First-principles data

We ran LAK on r2SCAN geometries on a Zn atom (bonded to 5 O; to 4 O without the defect; 2.61 Å from the defect) at an O vacancy holding two H (charge +2; as one H on metal and a hydroxyl; the missing O was bonded to 2 In, 1 Ga and 1 Zn; nearest metals Ga at 2.0 Å, In at 2.2 Å, Zn at 2.5 Å, In at 2.5 Å and Zn at 3.2 Å) in amorphous InGaZnO4 (remark: such values missed their lab check; a learned potential made the glass; the sign means little, as η is near 1) and found that its ⁶⁷Zn quadrupole coupling C_Q (eQV_zz/h) is 14.0 MHz.